r²SCAN predicts that K2Tl3InCl6 (C2) (on the lattice of K2Tl3InBr6) has a calculated smallest valence-to-conduction band gap at the same k-point of 3.252 eV.